DFT results

We ran PBEsol+DMFT on CoSe8V4 (#12) (with the lattice vectors of Ti4CoSe8) and found that its largest persistent d-electron local moment in the paramagnet is 1.454 μ_B and its maximum equal-time d-shell moment is 2.225 μ_B.
We ran PBEsol+DMFT on AgCuMn4Pt2 (#21) (+3% (001) biaxial strain, out-of-plane dimension fixed) and found that its largest persistent d-electron local moment in the paramagnet is 3.823 μ_B and its maximum equal-time d-shell moment is 3.931 μ_B.